## RuMo₅Al₂ intermetallic in P4̄m2
LDA+SOC results
density of states within about 0.2 eV of the Fermi level: 0.597 states/eV per atom

## La₂ScAg₃ intermetallic in P4/mmm
mBEEF results
energy of formation: -0.3 eV/atom